First-principles data

At the r2SCAN+D3(BJ) level, the Ge$_\text{i}^{×}$ defect in cubic Ca$_{6}$GeO$_{8}$ in Fm$\bar{3}$m (30-atom cell) shows a net spin moment of the cell of 0.000 μB and a largest spin moment on one atom of 0.000 μB.
According to r2SCAN, the F$_\text{O}$ defect (next to 1 Ni and 3 Sc) in rhombohedral CaSc$_{4}$NiO$_{8}$ in R3m (1 in 16) has a net spin moment of the cell of 3 μB and a largest spin moment on one atom of 1.665 μB.
According to r2SCAN, a neutral Ga vacancy (site 1 of 2) in Zn3Ga2Se6 in R3 (44-atom cell) (remark: doubtful: the moment doesn't fit the electron count, so bands are partly filled on this k-mesh) has a net spin moment of the cell of 2.75 μB and a largest spin moment on one atom of 0.365 μB.
At the r2SCAN+D3(BJ) level, Mn substituting for Cu in CuAsSe2 in Pnma (25% Mn) (remark: doubtful: the moment doesn't fit the electron count, so bands are partly filled on this k-mesh) shows a net spin moment of the cell of 4.571 μB and a largest spin moment on one atom of 4.301 μB.